the cleavage of cyclo[CH(SiI3)CHCHCHCH]* into C5H5* and SiI3* on the Si-terminated (021) facet of C49-phase TiSi2 (cell edges a < c < b) was studied in r2SCAN+rVV10//rev-vdW-DF2 (remark: not checked against measurements; the surface itself rearranges; an adsorbate has partly split), where its ΔE_rxn (species adsorbed separately) equals -0.55 eV.
Within PBE0-D3(BJ) on r2SCAN+rVV10 geometries, the reaction Na-O + H2 → Na-H + H-O of one molecule with one Na-O bond in amorphous Na2Si2O5 network (at one 2.41 Å bond picked for a low transition state, with the attacked Na bonded to 4 O, and the leaving O to 1 Si and 4 Na at angles of 76°, 89°, 112° and 137° to the bond) (remark: the same calculation in r2SCAN+rVV10 missed its lab check on reaction energies; a learned potential made the glass; other bonds change too; the search is unsure in glasses with a metal) is found to have an E(product) − E(empty glass) − E(free molecule) of 1.21 eV.
Within HSE06-D3(BJ)//r2SCAN+rVV10, the reaction Al-N-H* + TaCl5 → Al-N-TaCl4* + HCl (next cycle's ligand exchange; following N-H* + AlMe3 → N-AlMe2* + CH4 and then N-AlMe2* + NH3 → N-AlMe(NH2)* + CH4 and then N-AlMe(NH2)* + NH3 → N-Al(NH2)2* + CH4; the grafted Al is bonded to one N and two NH2 of the surface) on β-Si3N4(0001) with 6.0 NH2 and 6.0 NH per nm² (1.50 nm² cell) (remark: not checked against measurements) is found to have a net energy change from isolated reactants to isolated products of -1.56 eV, an E_rxn at the preferred site among those considered (non-interacting reactants to non-interacting products) of -1.78 eV, a net energy change for adsorption plus surface reaction, starting from separated reactants and excluding product desorption of -2.00 eV and a desorption energy E_des of the gaseous product of 0.44 eV.
The reaction Si-O + HBr → Si-Br + H-O of one molecule with one Si-O bond in amorphous HfSiO4 network (single typical site: bond length 1.62 Å, Si under attack with 4 O neighbors, departing O with 2 Si neighbors and a bond angle of 138°) was studied in rev-vdW-DF2 on r2SCAN+rVV10 geometries (remark: the same calculation in r2SCAN+rVV10 missed its lab check on reaction energies; a learned potential made the glass; other bonds change too; the search is unsure in glasses with a metal), where its E(product) − E(empty glass) − E(free molecule) equals 0.53 eV.
loss of the CH3NC(CH3)NCH2 ligand from Cu(CH3NC(CH3)NCH2)* to the Cu(111) surface, leaving Cu* was studied in r2SCAN+rVV10//rev-vdW-DF2 (remark: this method puts whole depositions too far uphill), where its ΔE_rxn (species adsorbed separately) equals 0.14 eV.
CH2CHC* → CHCHC* + H* on the Si-terminated Mo5Si3(110) surface was studied in optB88-vdW//rev-vdW-DF2 (remark: not checked against measurements), where its ΔE_rxn (species adsorbed separately) equals 0.23 eV.
The reaction Sr-O + NH3 → Sr-NH2 + H-O of one molecule with one Sr-O bond in amorphous SrTiO3 (at one 2.5 Å bond picked as typical, with the attacked Sr bonded to 8 O, and the leaving O to 1 Ti and 4 Sr at angles of 87°, 95°, 104° and 105° to the bond) was studied in r2SCAN on r2SCAN+rVV10 geometries (remark: the same calculation in r2SCAN+rVV10 missed its lab check on reaction energies; a learned potential made the glass; other bonds change too; the search is unsure in glasses with a metal; the attacked bond doesn't fully break), where its E(product) − E(empty glass) − E(free molecule) equals 1.33 eV.
Within r2SCAN+rVV10//rev-vdW-DF2, the reaction Hf(NH2)F3* → Hf(HF)(NH)F2* on Hf/N-terminated HfN(100) (remark: this method puts whole depositions too far uphill) is found to have a ΔE_rxn (species adsorbed separately) of 2.70 eV.
Within r2SCAN+rVV10, the etch step (*Ge)(*GeF)GeF2 + F(g) → (*Ge)GeF3 + *GeF• (F• breaking the Ge-Ge chain bond; once the site has reacted with 1 F2) on Ge(110) terminated with one F per outermost Ge atom (periodic surface cell, 1.36 nm² in area) (remark: not checked against measurements) is found to have a ΔE_rxn (separated reactants → product) of -3.31 eV and a reaction energy from the separated reactants to the product, at the best site found of -3.38 eV.
The reaction Si-O + NH3 → Si-NH2 + H-O of one molecule with one Si-O bond in amorphous CaMgSi2O6 network (at one 1.62 Å bond picked for a low transition state, with the attacked Si bonded to 4 O, and the leaving O to 1 Si, 2 Mg and 1 Ca at angles of 77°, 96° and 147° to the bond) was studied in PBE0-D3(BJ) on r2SCAN+rVV10 geometries (remark: the same calculation in r2SCAN+rVV10 missed its lab check on reaction energies; a learned potential made the glass; other bonds change too; the search is unsure in glasses with a metal; the attacked bond doesn't fully break), where its E(product) − E(empty glass) − E(free molecule) equals 0.64 eV.
Within HSE06-D3(BJ)//r2SCAN+rVV10, the reaction OH* → O* + H* (decomposition of an adsorbed fragment; the group's H moves to a surface Si atom that is two bonds from its site, and its O atom bonds to a surface Ge atom that is bonded to its site) at the two atoms of one dimer (Si-OH and Si-H) on otherwise clean Si0.5Ge0.5(001)-2×1, strained to the lattice of Si (−2.0%) (2.36 nm² cell) (remark: not checked against measurements; its electronic state is in doubt; one random arrangement of the alloy) is found to have a reaction energy of 0.54 eV and a reaction energy for forming the product at the most favorable site found of -0.57 eV.
The reaction Si-N + H2S → Si-SH + H-N of one molecule with one Si-N bond in a-SiOCN (11 at.% H, Si40O40N18C10H14 supercell) (one bond of length 1.75 Å, chosen for low product energy, between the attacked Si (bound to 2 O and 2 N) and the departing N (bound to 3 Si, at 125° and 126° to the bond)) was studied in r2SCAN on r2SCAN+rVV10 geometries (remark: the same calculation in r2SCAN+rVV10 missed its lab check on reaction energies; the glass is a bond-switching model), where its E(product) − E(empty glass) − E(free molecule) equals -0.40 eV.